Computed values

LDA gives SiGe7 [P3m1] a volume of 22.2 Å^3/atom.
RPBE predicts that Mn2P2O7 [P21/c] (-0.8% biaxial strain in the (001) plane) (remark: not the ground state) has a net magnetic moment μ of 0.91 μB/atom.
PBE gives TiOS [Cmmm] a volumetric mass density of 3.675 g/cm³, an average nearest-neighbour interatomic distance of 2.115 angstrom, an a-axis lattice constant of 6.623 angstrom, a length of lattice vector b of 8.610 angstrom, a cell parameter along the c axis of 3.040 angstrom and a mean distance between the Ti site and its first-shell neighbors of 2.124 angstrom.
LDA gives SnHgS3 [R-3] a volume of 21.8 Å^3/atom.
LDA+U gives ordered Cd0.5Zn0.5S [P-4m2] a calculated electronic band gap of 1.37 eV.
Stillinger-Weber (force field) gives ordered ZnS0.1Se0.8Te0.1 [Cm] a frequency of the lowest Γ-point optical mode (negative values denote imaginary frequencies) of 56.16 1/cm.
PBE+U predicts that GaV3Li2O8 [P2/c] has an a-axis lattice constant of 5.951 angstrom, a length of lattice vector b of 5.971 angstrom, a cell parameter along the c axis of 10.28 angstrom and a ∠(a, c) of the conventional cell of 125.0 degrees.
HSEsol gives TiSi2O6 [C222] (on the lattice of GeSi2O6) a calculated E_g (direct) of 6.397 eV.
PBE predicts that AuAsSn2O6 [Pmm2] (remark: doubtful) has a volume of 14.3 Å^3/atom.
LDA predicts that platinum dibismuthide (PtBi2) [I4/mmm] (+2% biaxial strain in (001), no Poisson relaxation) has a mean density of states in a window of roughly ±0.2 eV centred on E_F of 0.468 states/eV per atom.
PBE+U gives Fe5SrO8 [P4/m] a net magnetic moment μ of 0.00 μB/atom.
r²SCAN gives 15R-ZnS [R3m] a relative total energy (P63mc phase taken as zero) of 0.35 meV/atom.